First-principles data

Calculations on Sn at the (10-13)[1-210] symmetric tilt grain boundary in hcp Ru (1.5 solute atoms per nm²) with PBEsol (remark: the same calculation in r2SCAN missed its lab check) yield a minimum segregation energy over all sites, relative to the most stable bulk Ru site (negative if bound) of -0.85 eV.